LiPdAl$_2$ [Fm-3m, No. 225] was studied in PET-OMAD-S (machine-learned potential), where its lowest optical phonon frequency at Γ (imaginary shown as negative) equals 192.2 1/cm.
Within PBEsol, SnPb3S4 [Pm-3m] (on the lattice of SnPb3Se4) is found to have a lowest optical phonon frequency at Γ (imaginary shown as negative) of -121.7 1/cm.
L10 NiFe [P4/mmm] (at 5 GPa) was studied in PBEsol, where its lowest optical phonon frequency at Γ (imaginary shown as negative) equals 221.3 1/cm.
TiMoS$_4$ [P-6m2, No. 187] was studied in LDA, where its lowest optical phonon frequency at Γ (imaginary shown as negative) equals 36.61 1/cm.
ordered Sc$_{0.75}$Al$_{0.25}$N [I4/mmm, No. 139] (under biaxial strain of +0.5% in the (001) plane) was studied in r2SCAN, where its lowest optical phonon frequency at Γ (imaginary shown as negative) equals -125.0 1/cm.
Within PBE, β-tin is found to have a lowest optical phonon frequency at Γ (imaginary shown as negative) of 42.78 1/cm.
HfNiSi$_2$ [P4/mmm, No. 123] was studied in MACE-MPA-0 (machine-learned potential), where its lowest optical phonon frequency at Γ (imaginary shown as negative) equals -27.91 1/cm.
YSc$_3$GaN$_5$ [Cm, No. 8] was studied in PET-OMAD-S (machine-learned potential), where its lowest optical phonon frequency at Γ (imaginary shown as negative) equals 89.69 1/cm.
MgIr$_2$O$_4$ [Fd-3m, No. 227] was studied in PET-OMAD-S (machine-learned potential), where its lowest optical phonon frequency at Γ (imaginary shown as negative) equals 122.2 1/cm.
Within PBE, ScGaO3 [R32] is found to have a lowest optical phonon frequency at Γ (imaginary shown as negative) of 157.9 1/cm.
Within PET-OMat-S (machine-learned potential), Hf$_4$ZrCN$_4$ [R3m, No. 160] is found to have a lowest optical phonon frequency at Γ (imaginary shown as negative) of 77.21 1/cm.
Within PBE+D3(BJ), hafnium trisulfide [P2$_1$/m, No. 11] (under biaxial strain of +4.5% in the (001) plane) is found to have a lowest optical phonon frequency at Γ (imaginary shown as negative) of 61.78 1/cm.